According to LDA, YHf2N3 (P-3m1) (compare: mixture) has a calculated LDA band gap of 0.00 eV. According to LDA, strontium zirconium selenide (SrZrSe3) (Pnma, #62) (compare: mixture) has a calculated LDA band gap of 0.09 eV.